DFT results

## monoclinic ordered Ga₀.₂₅Al₀.₇₅N (C2/m), (001)-plane biaxial strain: -1.5%
PET-MAD-S 1.6 (machine-learned potential) results
V/N: 8.4 Å³ per atom

## BaSr3Zn2 (P4mm)
DFT (PBEsol) results
in-plane ρ_0 × λ (⊥ c): 17.19 10⁻¹⁶ Ω m²
c-axis resistivity scaling figure of merit (ρ_0λ): 31.00 10⁻¹⁶ Ω m²
ν (Hill average): 0.213
speed of sound (longitudinal, polycrystalline): 3.027 km/s
transverse sound velocity v_t of the polycrystalline aggregate: 1.827 km/s
Debye temperature (elastic): 181.3 K